DFT results

Formula, Space group, System, Functional, Remark, Result
bulk crystalline AlF₃, R-3c, etch reaction AlF3(s) + 3 CH4(g) → Al(CH3)3(g) + 3 HF(g), RPBE//r²SCAN+rVV10, only r2SCAN+rVV10 has a lab check's verdict, overall reaction energy per atom removed 7.42 eV
interstitial H in a stack of amorphous HfO2 and amorphous SiO2 between TiN(001) electrodes with 1.7 more O per nm², -, "10.9 Å from the electrode's outer plane at interface 1 (with the amorphous HfO2) and 1.4 Å from the boundary between the oxides, in the amorphous HfO2, 8.6×10¹³ per cm²", HSE, one site in one model; the charge is unsure, charge state at the electrode's Fermi level -1 e
F-covered amorphous SiO₂ (4.1 F atoms/nm²), -, "reaction Si* + F* + Al(CH3)3(g) → Si(CH3)* + AlF(CH3)2(g) at a top Si atom (originally bonded to 3 O and 1 F), A = 1.45 nm² per surface cell", r²SCAN+rVV10, not checked against measurements; one patch of a glass that a learned potential made, reaction energy of the ligand's uptake -0.69 eV
Ti(OH)₄(H₂O)₂(aq) + H⁺ + H₂PO₂⁻ = Ti(H₂PO₂)(OH)₃(H₂O)₂(aq) + H₂O, -, "ligand, in any protonation state: hypophosphite", ωB97M-V/SMD//B3LYP-D4 with no outer waters and a literature proton hydration energy, "not checked against measurements, and ωB97M-V/SMD's mean absolute error on binding constants is 8.1 log units", log10 of the equilibrium constant at 25 °C 10.0; standard Gibbs energy of reaction at 25 °C -57.3 kJ/mol
wurtzite gallium nitride, -, "(Mg_Ga–Hᵢ) defect complex, global-minimum configuration found for each charge state", HSE, not checked against measurements, lowest principal value of the elastic dipole (positive if it expands the crystal) (charge 0) 4.0 eV; middle principal value of the elastic dipole (positive if it expands the crystal) (charge 0) 8.3 eV; highest principal value of the elastic dipole (positive if it expands the crystal) (charge 0) 9.1 eV
gaseous BH(OtBu), -, name: (tert-butoxo)hydridoboron, CCSD(T)//ωB97X-D3(BJ), not checked against measurements, vertical ionization energy 7.39 eV; adiabatic ionization energy 5.78 eV; adiabatic electron affinity 0.08 eV; anion vertical detachment energy 0.38 eV
NiAl, Pm-3m, "free-standing 1.82 nm thick (110) film, 9 atomic layers, with 8.6 O atoms/nm² adsorbed in an ordered layer on the top face", r²SCAN, -, height of O above the film's highest atom 0.80 Å; shortest distance from adsorbed O to Al 1.77 Å; shortest distance from adsorbed O to Ni 1.95 Å
the gas-phase dissociative electron attachment e⁻ + AsH2(SMe) → AsH2 + SMe⁻, -, -, PBE0-D3(BJ)//ωB97X-D3(BJ), not checked against measurements, thermochemical threshold energy at 0 K 0.75 eV